Simulation summary

With DFT (PBEsol), we obtain for HgGa₄P₄Se (space group #160) a ΔE_f of -0.35 eV atom⁻¹.